crystal & symmetry & case & theory & remark & result \\
\hline
ScGaAlN$_{3}$ & P3m1, trigonal & +0.75% (0001) biaxial strain & vdW-DF-C09 & - & ΔE vs. the undeformed cell 1.858 meV/atom; average in-plane stress (σ$_{xx}$ + σ$_{yy}$)/2 (tensile > 0) 4.003 GPa \\
ZnAlBO4 & I-4 & +1.6% biaxial strain in the (001) plane & r2SCAN & - & ΔE vs. the undeformed cell 3.215 meV/atom; average in-plane stress (σ$_{xx}$ + σ$_{yy}$)/2 (tensile > 0) 3.209 GPa \\
Mn$_{2}$Ge & P6$_{3}$/mmc, hexagonal & +0.5% (0001) biaxial strain & HSE06 & doubtful & ΔE vs. the undeformed cell 0.476 meV/atom; average in-plane stress (σ$_{xx}$ + σ$_{yy}$)/2 (tensile > 0) 0.921 GPa \\
In$_{3}$AlAs$_{2}$Sb$_{2}$ & Cmm2, orthorhombic & under uniaxial strain of -0.5% in the [010] direction & BEEF-vdW & - & ΔE vs. the undeformed cell 0.164 meV/atom; applied uniaxial stress (σ > 0 for tension) -0.320 GPa \\
metallic silver & - & under uniaxial strain of +1% in the [110] direction & MEAM (force field) & - & ΔE vs. the undeformed cell 0.455 meV/atom; applied uniaxial stress (σ > 0 for tension) 0.839 GPa \\
Tl$_{2}$ZrF$_{6}$ & P-3m1, trigonal & +2% (0001) biaxial strain & PBEsol & - & ΔE vs. the undeformed cell 1.906 meV/atom; average in-plane stress (σ$_{xx}$ + σ$_{yy}$)/2 (tensile > 0) 0.866 GPa \\
L12 Pd$_{3}$Sn & - & +2.4% (001) biaxial strain & vdW-DF2 & - & ΔE vs. the undeformed cell 7.399 meV/atom; average in-plane stress (σ$_{xx}$ + σ$_{yy}$)/2 (tensile > 0) 2.714 GPa \\
Cd$_{3}$Hg$_{3}$Se$_{5}$Te & P3m1, trigonal & -1% (10-10) biaxial strain & N12 & - & ΔE vs. the undeformed cell 1.318 meV/atom; average in-plane stress (σ$_{xx}$ + σ$_{yy}$)/2 (tensile > 0) -0.639 GPa \\
wurtzite AlSb & P63mc & -0.75% biaxial strain in the (0001) plane & PBEsol+D3 & - & ΔE vs. the undeformed cell 1.453 meV/atom; average in-plane stress (σ$_{xx}$ + σ$_{yy}$)/2 (tensile > 0) -0.950 GPa \\
zirconium(IV) molybdate & C2/m, monoclinic & shear strain of +2.25% between the [100] and [010] directions & PET-OMat-S+D3(BJ) (machine-learned potential) & - & ΔE vs. the undeformed cell 1.041 meV/atom; shear stress σ$_{s}$ 0.921 GPa \\
NaBrF$_{2}$ & P6$_{3}$/mmc, hexagonal & -1.5% strain along the [0001] axis, no transverse cell relaxation & PBEsol & - & ΔE vs. the undeformed cell 0.911 meV/atom; applied uniaxial stress (σ > 0 for tension) -1.074 GPa \\
B$_{3}$N$_{2}$As & I-4m2, tetragonal & under uniaxial strain of +2.25% in the [110] direction & GFN1-xTB (tight binding) & - & ΔE vs. the undeformed cell 5.349 meV/atom; applied uniaxial stress (σ > 0 for tension) 9.301 GPa \\
molybdenum dinitride & P-6m2, hexagonal & +1.5% (0001) biaxial strain & MACE-MPA-0+D3(BJ) (machine-learned potential) & - & ΔE vs. the undeformed cell 5.459 meV/atom; average in-plane stress (σ$_{xx}$ + σ$_{yy}$)/2 (tensile > 0) 5.742 GPa \\
W$_{3}$MoS$_{3}$Se$_{5}$ & P3m1, trigonal & +1% (0001) biaxial strain & GFN1-xTB (tight binding) & doubtful: it relaxed to a cell whose proportions differ from the given one's by over 8% & ΔE vs. the undeformed cell 2.258 meV/atom; average in-plane stress (σ$_{xx}$ + σ$_{yy}$)/2 (tensile > 0) 1.937 GPa \\
delafossite silver aluminium oxide & R-3m, rhombohedral & biaxially strained by +2.4% in the (10-10) plane, cell otherwise fixed & TM & - & ΔE vs. the undeformed cell 16.61 meV/atom; average in-plane stress (σ$_{xx}$ + σ$_{yy}$)/2 (tensile > 0) 9.772 GPa \\
YSc$_{2}$AlN$_{4}$ & R-3m, rhombohedral & +1.6% (10-10) biaxial strain & PET-OMat-S (machine-learned potential) & - & ΔE vs. the undeformed cell 6.734 meV/atom; average in-plane stress (σ$_{xx}$ + σ$_{yy}$)/2 (tensile > 0) 5.647 GPa \\